{"formula": "O vacancy defect near the polar-face SiO2/4H-SiC interface, model no. 3", "case": "a-SiO2, 5.3 Å from interface 1 with the Si-terminated (0001) face of 4H-SiC, 2-Si-bonded site", "xc": "HISS", "remark": "one site in one model; a metastable level in HSE06; not converged with the cell's size; the same calculation in HSE06 missed its lab check", "E_t − E_v (+2/+1), 4H-SiC [eV]": 2.48}